Simulation summary

Crystal & Symmetry & Functional & Density [g/cm³] & Mean distance to the nearest neighbour [Å] & Lattice constant a [Å] & Lattice constant c [Å] & Mean distance from the Ti site to its 9 nearest neighbours [Å] \\
\hline
titanium cobalt nickel germanide (Ti4CoNi3Ge4) & I-42m & DFT (r2SCAN) & 7.145 & 2.480 & 5.173 & 12.45 & 2.670 \\